Calculated properties

Compound; Space group; Case; Theory; Remark; Result
rhombohedral NaNCO (11-20); No. 160; 3.5 Å thick film; LDA; -; computed smallest direct gap 5.071 eV
monoclinic Al3ScN4; No. 8; -; PBEsol; -; "lattice constant a 11.54 Å; lattice constant b 3.209 Å; lattice constant c 5.605 Å; density 3.329 g/cm³; mean distance to the nearest neighbour 1.912 Å; β of the conventional cell 119.0 °"
orthorhombic TiTa3C4; No. 47; neutral antisite titanium on the tantalum sublattice (site 1 of 2), 32-atom host supercell; PBE; doubtful; density of states within about 0.4 eV of the Fermi level 0.317 states/eV per atom
TaW; Cmmm; (100) surface, 8.0 Å film; PBEsol; -; work function 4.10 eV
rhombohedral Al4InCuS8; No. 160; neutral sulfur monovacancy (next to 4 Al), 28-site supercell, all Δμ = 0 relative to the elemental phases; SCAN; doubtful: it includes the strain energy of another functional's geometry; defect formation energy 4.34 eV
HfC; -; thin film exposing the (001) face, thickness: approx. 12 Å; PBEsol; -; density of states within about 0.2 eV of the Fermi level 0.149 states/eV per atom
trigonal CuRhCs4C4 (11-20); No. 164; 8.4 Å thick film; LDA; -; ionization energy 1.70 eV
monoclinic HfSi2N4; No. 6; -; HSE06@PBE; -; computed band gap 3.62 eV